formula; space group; method; remark; energy of mixing from Tl3SbS4 and In3SbS4 in the I-43m structure [meV/atom]
Tl₂InSbS₄; I4̄2m; PET-MAD-S 1.6 (machine-learned potential); doubtful: the cell and its end members may not have kept one structure; -1.788